Simulation summary

| Crystal | Space group | Functional | Result |
|---|---|---|---|
| RbOsH2Cl8 | P-1 | r2SCAN+rVV10 | Os NQCC (absolute value) 130 MHz; highest ν_NQR(Os) 74.3 MHz |
| Sr6NiZn | Amm2 | r2SCAN | Zn NQCC (absolute value) 19.6 MHz; highest ν_NQR(Zn) 5.68 MHz |
| SrAu2Si | Cmcm | r2SCAN | Au NQCC (absolute value) 291 MHz; highest ν_NQR(Au) 152 MHz |
| LaAg3Au | P2_1/m | r2SCAN | Au NQCC (absolute value) 234 MHz; highest ν_NQR(Au) 117 MHz |
| Sc3IrAu2 | P4/mmm | r2SCAN | Au NQCC (absolute value) 12.3 MHz; highest ν_NQR(Au) 6.17 MHz |
| Fe2RhIr | P4/mmm | r2SCAN | Ir NQCC (absolute value) 17.4 MHz; highest ν_NQR(Ir) 8.72 MHz |
| Y4SbAs2 | Cmcm | r2SCAN+rVV10 | As NQCC (absolute value) 15.5 MHz; highest ν_NQR(As) 7.94 MHz |
| K2AuNbSe4 | Fddd | r2SCAN+rVV10 | Au NQCC (absolute value) 175 MHz; highest ν_NQR(Au) 87.9 MHz |